Simulation summary

- hexagonal Mg3Ir2CuIn3 [P-62m, no. 189], Ca incorporated on the Mg sublattice (Ca(Mg)), 1 out of 9: TM (remark: doubtful: it includes the strain energy of another functional's geometry) substitutional energy 0.09 eV
- orthorhombic MnRhP [Pnma, no. 62]: DFT-PBEsol average DOS within approximately ±0.4 eV of the Fermi level 0.413 states/eV per atom, spin polarization P close to the Fermi level -20.15 %, isotropic shear modulus μ (Hill approximation) 81.75 GPa, VRH Young's modulus 216.8 GPa, largest local magnetic moment (spin contribution) 3.012 μB, ν_H 0.326
- monoclinic Ir2Co5(001) surface [C2/m, no. 12], 16.8 Å thin film: DFT-r2SCAN (remark: doubtful: two programs disagree under PBEsol) average DOS within approximately ±0.2 eV of the Fermi level 0.807 states/eV per atom
- Co3Al4 [R-3m], (10-11) surface, 3.4 Å film: DFT-PBEsol average DOS within approximately ±0.2 eV of the Fermi level 0.883 states/eV per atom, spin polarization P close to the Fermi level -38.01 %, largest local magnetic moment (spin contribution) 0.777 μB
- Mn3Co2 [C2/m], (110) surface, 8.8 Å film: DFT (LDA) (remark: doubtful: it includes the strain energy of another functional's geometry) surface energy γ 4.26 J/m²
- PtNb2S6, neutral Nb vacancy in a sheet, 27-atom cell: DFT-PBEsol (remark: doubtful: the average over energy may be far from the value at the Fermi level itself, and can even change the other way) average DOS within approximately ±0.4 eV of the Fermi level 0.178 states/eV per atom
- monoclinic TaW3Mo2N6 [Cm, no. 8], neutral Mo vacancy defect (Vac(Mo)) (site 1 of 2), periodic cell with 36 atoms: r2SCAN+SOC average DOS within approximately ±0.4 eV of the Fermi level 0.369 states/eV per atom
- V8W [I4/mmm], (101) surface, 5.7 Å film: DFT-r2SCAN average DOS within approximately ±0.2 eV of the Fermi level 1.334 states/eV per atom
- monoclinic Pt8Sb [C2/m, no. 12]: DFT-HSE06 volume per atom 15.6 Å^3/atom
- monoclinic Cd2Zn4S3Se3 [Pm, no. 6], I incorporated on the Se sublattice (I(Se)) (site 2 of 3), 1 out of 6: AM05 (remark: doubtful: it includes the strain energy of another functional's geometry) substitutional energy 1.72 eV
- monoclinic MgY3Rh8 [Cm, no. 8], neutral Y vacancy defect (Vac(Y)) (next to 3 Mg, 12 Rh and 1 Y), 36-atom host supercell, chemical potentials taken from the elemental phases: N12 (remark: doubtful: it includes the strain energy of another functional's geometry) E_form 4.97 eV
- triclinic ferrous dititanate [P-1, no. 2], neutral Ti vacancy defect (Vac(Ti)), 32-atom host supercell, chemical potentials taken from the elemental phases: DFT-r2SCAN (remark: doubtful: two programs disagree under PBEsol) E_form 6.28 eV